Calculated properties

## amorphous In-Ga-Zn oxide (In:Ga:Zn = 1:3:6), O atom (bonded to 1 Ga and 2 Zn; 3.68 Å from the defect) at interstitial H (charge -1; as a hydroxyl; nearest metals Zn at 2.4 Å, Zn at 2.4 Å, Zn at 2.6 Å, Ga at 2.7 Å and Ga at 2.8 Å)
r2SCAN meta-GGA results
remark: not checked against measurements; a learned potential made the glass; metals trap two of the electrons, and in HSE06 such forms are almost never as stable as charge +1; includes a lasting rearrangement of the glass; without the cell's charged background, about 0.2 eV higher per unit of positive charge; with the core hole its sign may differ
O 1s XPS binding energy shift (initial-state approximation) referenced to the mean of all O sites in the defect-free film: 0.31 eV
O 1s BE shift (initial state only, same atom, defective minus pristine): -0.03 eV